DFT results

cubic gallium arsenide, interstitial H atom (H_{i}), charge +1, C3v symmetry, atom: the defect's H, with 1 As and 1 Ga as neighbours / r2SCAN meta-GGA / bond angle θ(As-H-Ga): 179 deg